Simulation summary

formula & space group & system & theory & remark & result \\
\hline
(105) ordered RbGa$_{0.5}$Al$_{0.5}$Sn$_{2}$ surface & I$\bar{4}$2d & - & r²SCAN & may be polar & γ$_{surf}$ 0.5 J m⁻² \\
PtPdNd$_{2}$O$_{5}$ & Pm & temperature: 300 & HSE06 & - & lattice thermal conductivity along the most conductive direction at 300 K from the Boltzmann transport equation with HSE06 8.01 W/m-K; average isotopically pure lattice thermal conductivity at 300 K (BTE, HSE06) 6.82 W/m-K; relative weight of the four-phonon channel in the scattering of phonons that carry heat, from HSE06-based Boltzmann transport at 300 K 4.8 %; HSE06 BTE mean free path Λ$_{50}$ at 50% thermal conductivity accumulation at 300 K 66.3 nm; κ$_{ph}$(300 K) along a from HSE06 Boltzmann transport calculations 5.87 W/m-K; lattice thermal conductivity along the b axis at 300 K from the Boltzmann transport equation with HSE06 8.01 W/m-K \\
(211) AuCs$_{2}$ surface & I4/mmm & - & r²SCAN+rVV10 & - & work function 1.9 eV \\
cubic germanium(II) telluride & Fm$\bar{3}$m & - & HSE06 with spin-orbit coupling where it matters, at 300 K & - & density of states effective mass of holes calculated with the HSE06 hybrid functional 0.16 m₀ \\